Simulation summary

Formula, Symmetry, System, Method, Remark, Result
Cd dopant on the Al sublattice at the (11-20)-plane 180° domain wall in wurtzite AlN, -, "the armchair inversion boundary, charge -1, one defect per 107 Å² of wall, wall moving held flat", PBEsol on r2SCAN+rVV10 geometries, not checked against measurements, "DW migration barrier, defect-free, same wall area 1.873 eV"
amorphous solid LaSi2, -, melt-quenched, LDA on PBEsol geometries, a learned potential made the glass, density of states at the Fermi level 0.47 states/(eV atom); E − E(I41/amd crystal) 0.256 eV atom⁻¹
O interstitial close to the Si(110)/SiO2 interface, -, "5.7 Å into the amorphous SiO2 from interface 2, bonded to 1 H + 1 O at charge 0, bonded to 1 H + 1 Si at charge -2, Fermi level at the VBM of Si, against O2 molecules", HSE, one site in one model; not converged with the cell's size; not checked against measurements, formation energy for a defect charge of -2 2.70 eV
germanium, Fd-3m, "N interstitial at the perfect screw (0°) dislocation, Burgers vector 1/2⟨110⟩, line along ⟨110⟩, core structure: glide set, reconstructed with a double period, one defect per 16.1 Å of line", r²SCAN, this method missed its lab check in Si, "defect–dislocation interaction energy, attraction counted as positive, Fermi energy 0.05 eV above the valence band edge 1.88 eV; defect–dislocation interaction energy, attraction counted as positive, Fermi energy 0.15 eV above the valence band edge 1.96 eV"
AlGaSb2, P-4m2, "Ga-site Zn (Zn_Ga), an ordered alloy", r2SCAN+rVV10, -, Bader charge on Zn for defect charge state q = -1 0.34 e
transition state of the gas-phase protolysis TaH3Cp2 + PH3 → TaH2(PH2)Cp2 + H2, -, singlet path, ωB97X-D3(BJ), -, "forming H–H bond length 0.91 Å; Mayer BO (H-H, forming) 0.42"
monoclinic zirconium(IV) oxide, -, "defect pair of Zr-site Al and O-site C (Al_Zr–C_O), charge +3, on the O site with 3 Zr at 2.05 to 2.16 Å, atom: Al with 4 O at 1.81 to 1.91 Å and 1 C at 1.94 Å, part of the defect", HSE06 ΔSCF on r2SCAN geometries, "such values missed their lab check, which had only other elements", Al 2p binding energy minus that of aluminum substituting for zirconium in charge state -1 -0.06 eV
gas-phase dissociation CoCp(C4H6)⁺ → Co(C4H6)⁺ + Cp, -, ligand: butadiene, ωB97M-V//ωB97X-D3(BJ), not checked against measurements; the double hybrid and the other functionals disagree, energy change on dissociation at 0 K 3.58 eV